Relaxed structures from a DFT study of the reaction Mo(CO)6 → Mo(CO)5* + CO* (dissociative adsorption) on bare Ir(111)

They can include metastable forms and reference structures, such as a clean host or a free molecule. Learned potentials proposed many of the starting structures, and made any amorphous part.

A slab (C6Ir64MoO6), relaxed in r2SCAN+rVV10 with the first 32 atoms held:
77
Lattice="10.8437 0 0 -5.4218 9.3909 0 0 0 25" pbc="T T F"
Ir 0 1.565 6
Ir 2.711 1.565 6
Ir 5.422 1.565 6
Ir 8.133 1.565 6
Ir -1.355 3.913 6
Ir 1.355 3.913 6
Ir 4.066 3.913 6
Ir 6.777 3.913 6
Ir -2.711 6.261 6
Ir 0 6.261 6
Ir 2.711 6.261 6
Ir 5.422 6.261 6
Ir -4.066 8.608 6
Ir -1.355 8.608 6
Ir 1.355 8.608 6
Ir 4.066 8.608 6
Ir 1.355 0.783 8.213
Ir 4.066 0.783 8.213
Ir 6.777 0.783 8.213
Ir 9.488 0.783 8.213
Ir 0 3.13 8.213
Ir 2.711 3.13 8.213
Ir 5.422 3.13 8.213
Ir 8.133 3.13 8.213
Ir -1.356 5.478 8.213
Ir 1.355 5.478 8.213
Ir 4.066 5.478 8.213
Ir 6.777 5.478 8.213
Ir -2.711 7.826 8.213
Ir 0 7.826 8.213
Ir 2.711 7.826 8.213
Ir 5.422 7.826 8.213
Ir -0.007 0.014 10.385
Ir 2.715 0.001 10.382
Ir 8.125 0.004 10.388
Ir -1.36 2.373 10.411
Ir 1.348 2.359 10.382
Ir 4.061 2.351 10.382
Ir 6.772 2.36 10.38
Ir -2.692 4.693 10.409
Ir 0.011 4.689 10.401
Ir 2.697 4.695 10.383
Ir 5.423 4.691 10.382
Ir -4.064 7.042 10.384
Ir -1.344 7.028 10.408
Ir 1.332 7.034 10.411
Ir 4.05 7.041 10.385
Ir -0.013 9.39 10.38
Ir 6.768 3.931 12.55
Ir -1.376 8.607 12.55
Ir 0 1.535 12.562
Ir 2.676 1.548 12.625
Ir 8.113 1.545 12.555
Ir 5.441 1.554 12.634
Ir 1.367 3.906 12.567
Ir 4.064 3.952 12.624
Ir -2.751 6.284 12.557
Ir 2.737 6.275 12.562
Ir 5.413 6.269 12.562
Ir -4.078 8.613 12.562
Ir 1.364 8.636 12.555
Ir 4.068 8.607 12.562
Ir -1.406 3.9 12.779
Ir -0.014 6.312 12.775
C 4.071 2.343 14.004
C -1.79 3.734 14.746
C -0.067 6.73 14.748
Mo 0.246 4.562 14.894
O 4.029 2.37 15.19
O 8.172 3.352 15.415
O -0.187 7.689 15.409
C 0.682 2.748 15.717
C 2.032 5.097 15.717
O 0.931 1.754 16.217
O 3.018 5.379 16.216
C -0.59 5.04 16.667
O -1.103 5.335 17.641

A slab (C6Ir64MoO6), relaxed in r2SCAN+rVV10 with the first 32 atoms held:
77
Lattice="10.8437 0 0 -5.4218 9.3909 0 0 0 25" pbc="T T F"
Ir 0 1.565 6
Ir 2.711 1.565 6
Ir 5.422 1.565 6
Ir 8.133 1.565 6
Ir -1.355 3.913 6
Ir 1.355 3.913 6
Ir 4.066 3.913 6
Ir 6.777 3.913 6
Ir -2.711 6.261 6
Ir 0 6.261 6
Ir 2.711 6.261 6
Ir 5.422 6.261 6
Ir -4.066 8.608 6
Ir -1.355 8.608 6
Ir 1.355 8.608 6
Ir 4.066 8.608 6
Ir 1.355 0.783 8.213
Ir 4.066 0.783 8.213
Ir 6.777 0.783 8.213
Ir 9.488 0.783 8.213
Ir 0 3.13 8.213
Ir 2.711 3.13 8.213
Ir 5.422 3.13 8.213
Ir 8.133 3.13 8.213
Ir -1.356 5.478 8.213
Ir 1.355 5.478 8.213
Ir 4.066 5.478 8.213
Ir 6.777 5.478 8.213
Ir -2.711 7.826 8.213
Ir 0 7.826 8.213
Ir 2.711 7.826 8.213
Ir 5.422 7.826 8.213
Ir 0.003 0.024 10.408
Ir 2.702 0.021 10.407
Ir -1.338 2.337 10.412
Ir 4.044 2.337 10.412
Ir 6.776 2.344 10.388
Ir 1.354 2.364 10.402
Ir -2.705 4.688 10.384
Ir 0.003 4.687 10.38
Ir 2.7 4.687 10.382
Ir 5.409 4.688 10.384
Ir 1.354 7.041 10.382
Ir -4.069 7.052 10.384
Ir -1.354 7.051 10.384
Ir 4.062 7.052 10.383
Ir -0.01 9.384 10.381
Ir 2.715 9.385 10.38
Ir -1.364 8.591 12.55
Ir 5.448 1.559 12.555
Ir 8.107 1.559 12.555
Ir -1.381 3.93 12.561
Ir 1.355 3.928 12.567
Ir 4.093 3.93 12.562
Ir 6.778 3.914 12.563
Ir -2.715 6.248 12.562
Ir -0.032 6.238 12.625
Ir 2.743 6.24 12.624
Ir 5.425 6.247 12.562
Ir -4.067 8.562 12.558
Ir 1.356 8.633 12.636
Ir 4.077 8.591 12.551
Ir -0.034 1.526 12.781
Ir 2.749 1.523 12.773
C 1.353 7.053 14.006
C -0.374 1.292 14.744
C 3.075 1.263 14.752
Mo 1.376 2.636 14.892
O 1.355 7.006 15.191
O 3.84 0.666 15.407
O 9.695 0.736 15.423
C 0.026 3.927 15.712
C 2.738 3.908 15.711
O -0.706 4.643 16.212
O 3.478 4.618 16.209
C 1.357 1.68 16.669
O 1.346 1.091 17.644

A slab (C6Ir64MoO6), relaxed in r2SCAN+rVV10 with the first 32 atoms held:
77
Lattice="10.8437 0 0 -5.4218 9.3909 0 0 0 25" pbc="T T F"
Ir 0 1.565 6
Ir 2.711 1.565 6
Ir 5.422 1.565 6
Ir 8.133 1.565 6
Ir -1.356 3.913 6
Ir 1.356 3.913 6
Ir 4.066 3.913 6
Ir 6.777 3.913 6
Ir -2.711 6.261 6
Ir 0 6.261 6
Ir 2.711 6.261 6
Ir 5.422 6.261 6
Ir -4.066 8.608 6
Ir -1.356 8.608 6
Ir 1.356 8.608 6
Ir 4.066 8.608 6
Ir 1.356 0.783 8.214
Ir 4.066 0.783 8.214
Ir 6.777 0.783 8.214
Ir 9.488 0.783 8.214
Ir 0 3.13 8.214
Ir 2.711 3.13 8.214
Ir 5.422 3.13 8.214
Ir 8.133 3.13 8.214
Ir -1.356 5.478 8.214
Ir 1.356 5.478 8.214
Ir 4.066 5.478 8.214
Ir 6.777 5.478 8.214
Ir -2.711 7.826 8.214
Ir 0 7.826 8.214
Ir 2.711 7.826 8.214
Ir 5.422 7.826 8.214
Ir 2.712 0.015 10.384
Ir 5.424 0.003 10.388
Ir 8.14 0 10.38
Ir 10.834 0 10.384
Ir -1.354 2.35 10.382
Ir 1.358 2.36 10.381
Ir 4.065 2.372 10.412
Ir 6.779 2.36 10.382
Ir 0.01 4.696 10.381
Ir 2.697 4.689 10.403
Ir 5.399 4.693 10.408
Ir 8.126 4.691 10.385
Ir -1.346 7.042 10.384
Ir 1.374 7.034 10.412
Ir 4.048 7.028 10.408
Ir 6.768 7.041 10.384
Ir 0.034 1.549 12.626
Ir 2.709 1.534 12.562
Ir 5.44 1.547 12.556
Ir 8.112 1.553 12.637
Ir 1.343 3.905 12.567
Ir 6.787 3.93 12.551
Ir -1.353 3.952 12.626
Ir -2.702 6.27 12.562
Ir -0.027 6.274 12.562
Ir 5.462 6.285 12.559
Ir -4.053 8.612 12.563
Ir -1.356 8.607 12.563
Ir 1.347 8.635 12.555
Ir 4.087 8.609 12.551
Ir 4.119 3.902 12.777
Ir 2.728 6.311 12.776
C 9.479 2.347 14.006
C 4.501 3.746 14.747
C 2.77 6.727 14.747
Mo 2.459 4.555 14.891
O -1.326 2.369 15.191
O 5.388 3.376 15.415
O 2.884 7.683 15.413
C 2.029 2.736 15.706
C 0.674 5.089 15.717
O 1.782 1.741 16.204
O -0.31 5.371 16.218
C 3.291 5.033 16.668
O 3.802 5.326 17.643
